DFT results

Calculations on Pd8 W1(100) surface [No. 139] (8.2 Å film) with DFT-PBEsol yield a γ$_{surf}$ of 2.10 J/m2.
Calculations on yttrium substituting for barium (Y$_{\mathrm{Ba}}$) in Ba2 Ge1 O4 [No. 139] (1 in 10) with DFT-HSE06 yield a computed width of the largest electronic gap close to E$_F$ of 3.556 eV and a computed occupied-unoccupied gap of 0.000 eV.
Calculations on the neutral manganese vacancy (V$_{\mathrm{Mn}}$) in Al1 Cr1 Mn1 O4 [No. 74] (28-atom cell) with DFT-HSE06 yield a computed width of the largest electronic gap close to E$_F$ of 2.748 eV, a computed occupied-unoccupied gap of 0.308 eV, a net spin magnetization integrated over the cell of 5 Bohr magnetons and a max. atomic spin moment m$_s$ of 4.242 Bohr magnetons.
With DFT-r2SCAN, we obtain for aluminum substituting for zinc (Al$_{\mathrm{Zn}}$) (next to 1 W, 5 Zn and 8 Zr) in W1 Zn3 Zr4 [No. 123] (1 in 12) a unit-cell edge length a of 3.373 Å, a unit-cell parameter c of 13.13 Å, a mean dopant–neighbour distance over the 14 closest atoms of 3.104 Å and a change in average atomic volume of 0.332 %.